Simulation summary

| crystal | symmetry | method | density [g/cm³] | mean distance to the nearest neighbour [Å] | lattice constant a [Å] | lattice constant c [Å] | shortest distance from Ru to another atom [Å] |
|---|---|---|---|---|---|---|---|
| rhombohedral AgRu | R-3m, #166 | PBEsol | 11.70 | 2.711 | 2.711 | 13.97 | 2.711 |